Computed values

Calculations on an α-In2Se3-type monolayer of Ga2Se3 (at -2% biaxial strain, relaxed from a polar start, fourfold metal below and sixfold above) with r2SCAN+rVV10 (remark: not checked against measurements) yield a minimum bond length d(Ga–Se) for Ga in 4-fold coordination of 2.32 Å, a d_max(Ga–Se) for 4-coordinated Ga of 2.43 Å, a minimum bond length d(Ga–Se) for Ga in 6-fold coordination of 2.48 Å and a d_max(Ga–Se) for 6-coordinated Ga of 2.68 Å.